Computed values

r2SCAN meta-GGA predicts that N on Si's site next to a vacancy of Si in diamond cubic Si [Fd-3m] (net spin 0 μB at charge +1 and 1 μB at charge 0) (remark: the carrier changes its orbital on the way; a real capture probably passes through an excited state; such barriers missed their lab check, and real ones can be far lower) has a ΔEb for e⁻ capture (Marcus), initial charge state +1 of 0.56 eV, a classical activation energy for hole capture at charge 0, from the CC diagram of 0.02 eV and an Eb (Marcus), hole capture, q = 0 of 0.01 eV.
HSE06 hybrid DFT predicts that an O interstitial in IGZO [P2/m] (with its cations ordered, net spin 1 μB at charge +1 and 0 μB at charge 0) (remark: from an extrapolated curve; such barriers missed their lab check, and real ones can be far lower) has a ΔEb for e⁻ capture (Marcus), initial charge state +1 of 0.15 eV, a classical activation energy for hole capture at charge 0, from the CC diagram of 0.05 eV and an Eb (Marcus), hole capture, q = 0 of 0.06 eV.
HISS gives Mn on Ga's site next to a vacancy of Ga in wurtzite GaN [P63mc] (net spin 1 μB at charge +2 and 2 μB at charge +1) (remark: the spin is unsure; may be a broken-symmetry spin state; such barriers missed their lab check, and real ones can be far lower) a ΔEb for e⁻ capture (Marcus), initial charge state +2 of 1.73 eV, a classical activation energy for hole capture at charge +1, from the CC diagram of 0.03 eV and an Eb (Marcus), hole capture, q = +1 of 0.03 eV.
r2SCAN meta-GGA predicts that a Ge-on-N substitution in beta-silicon nitride (on the N site with 3 Si neighbours at a mean 1.74 Å, net spin 1 μB at charge 0 and 0 μB at charge -1, in a metastable form at charge 0) (remark: one charge is never the lowest (negative U); it has rearranged away from the named sites; other motions may carry the capture; one vibration describes it poorly; such barriers missed their lab check, and real ones can be far lower) has an Eb (Marcus), hole capture, q = -1 of 0.10 eV.
r2SCAN meta-GGA predicts that a Tc-on-Hf substitution in m-hafnium dioxide (net spin 2 μB at charge +1 and 3 μB at charge 0) (remark: the host also self-traps holes; such barriers missed their lab check, and real ones can be far lower) has an Eb (Marcus), hole capture, q = 0 of 0.00 eV.
HSE06 hybrid DFT gives the B-vacancy pair (B_Si–Va_O) in α-quartz silicon dioxide (net spin 0 μB at charge +1 and 1 μB at charge 0, in a metastable form at charge +1) (remark: other motions may carry the capture; the carrier changes its orbital on the way; such barriers missed their lab check, and real ones can be far lower) a ΔEb for e⁻ capture (Marcus), initial charge state +1 of 0.26 eV.
HSE06 hybrid DFT predicts that Ir in an interstitial position in α-aluminium oxide (net spin 0 μB at charge -1 and 1 μB at charge -2) (remark: the same atoms are lower as another defect; one vibration describes it poorly; from an extrapolated curve; such barriers missed their lab check, and real ones can be far lower) has a ΔEb for e⁻ capture (Marcus), initial charge state -1 of 0.26 eV and an Eb (Marcus), hole capture, q = -2 of 1.90 eV.
DD-r2SCAN predicts that W in an interstitial position in 4H-silicon carbide (net spin 0 μB at charge +2 and 1 μB at charge +1) (remark: such barriers missed their lab check, and real ones can be far lower) has a ΔEb for e⁻ capture (Marcus), initial charge state +2 of 1.72 eV, a classical activation energy for hole capture at charge +1, from the CC diagram of 1.16 eV and an Eb (Marcus), hole capture, q = +1 of 0.43 eV.
r2SCAN meta-GGA predicts that an As-on-O substitution in monoclinic gallia (on the O site with 4 Ga neighbours at a mean 2.01 Å, net spin 0 μB at charge +3 and 1 μB at charge +2, in a metastable form at charge +2) (remark: it has rearranged away from the named sites; one charge is never the lowest (negative U); the host also self-traps holes; from an extrapolated curve; such barriers missed their lab check, and real ones can be far lower) has an Eb (Marcus), hole capture, q = +2 of 0.13 eV.
HISS gives a vacancy of Ge next to interstitial F in zinc-blende SiGe [F-43m] (an ordered alloy, net spin 0 μB at charge +1 and 1 μB at charge 0) (remark: the same atoms are lower as another defect; one charge is never the lowest (negative U); other motions may carry the capture; such barriers missed their lab check, and real ones can be far lower) a ΔEb for e⁻ capture (Marcus), initial charge state +1 of 1.01 eV.
HISS predicts that a substitutional Cu dopant in germanium (net spin 2 μB at charge -1 and 1 μB at charge -2) (remark: the spin is unsure; other motions may carry the capture; such barriers missed their lab check, and real ones can be far lower) has an Eb (Marcus), hole capture, q = -2 of 0.39 eV.
DD-r2SCAN predicts that a Be-on-In substitution in c-indium sesquioxide (on the In site with 6 O neighbours at a mean 2.19 Å, net spin 2 μB at charge +1 and 1 μB at charge 0) (remark: the same atoms are lower as another defect; such barriers missed their lab check, and real ones can be far lower) has a ΔEb for e⁻ capture (Marcus), initial charge state +1 of 0.18 eV.